Simulation summary

Q: What does rev-vdW-DF2//r2SCAN+rVV10 give for the reaction [C6H6N]* + InMe3 → Me* + [C6H6N]InMe2 (InMe3 = trimethylindium) at a full inhibitor layer of aniline (bound by aniline + OH* → C6H6N* + H2O; 4.2 per nm²), less one molecule per cell, on amorphous HfO2 with 6.7 OH/nm² (1.19 nm² supercell) (remark: not checked against measurements; one patch of a glass that a learned potential made)?
A: The overall reaction energy, separated reactants to separated products is 1.03 eV.